When Ti$_{3}$Se in Cmcm is calculated with r2SCAN, the ħω_p is 2.3 eV, the r.m.s. band velocity at the Fermi level is 0.22 ×10⁶ m/s, the logarithmic average phonon frequency ω$_{log}$ is 21 meV, the λ-weighted rms phonon frequency √⟨ω²⟩ is 24 meV, the electron-phonon coupling constant λ times mean square phonon energy is 270 meV² and the phonon energy at 50% of the integrated e-ph coupling strength λ is 22 meV. We ran PBEsol + SOC on Hf$_{2}$V$_{3}$Ir in R$\bar{3}$m and found that its plasma frequency along the a axis is 3.0 eV and its ħω_p,c is 3.3 eV.